Simulation summary

Crystal; Symmetry; Functional; Result
N3OY4; Pm-3m; DFT-r2SCAN; "spin polarisation of the current, negative for the minority spin 0.00 %; lowest plasma frequency of any direction 4.43 eV; highest plasma frequency of any direction 4.43 eV; resistivity times mean free path 21.2 10⁻¹⁶ Ω m²; resistivity times mean free path, along the best axis 21.2 10⁻¹⁶ Ω m²; resistivity times mean free path, along the worst axis 21.2 10⁻¹⁶ Ω m²"
Mo4Sb6Te17; P312; r2SCAN+rVV10; "density 6.54 g/cm³; energy above competing phases 24 meV/atom; cohesive energy 3.27 eV/atom"